First-principles data

| Compound | Space group | System | Theory | Wire-grid extinction ratio at 365 nm [dB] | Wire-grid transmittance at 365 nm [%] |
|---|---|---|---|---|---|
| Ca3LaRh4 | R-3m | gap: HSE06, wavelength: 365, period: 100, width: 30, height: 150 | Meep, on r²SCAN | 16.9 | 62 |
| AlGaSb₂ | P-4m2, No. 115 | gap: own, wavelength: 365, period: 100, width: 30, height: 150 | Meep, on r²SCAN with the gap of VASP's r²SCAN | 46.6 | 53 |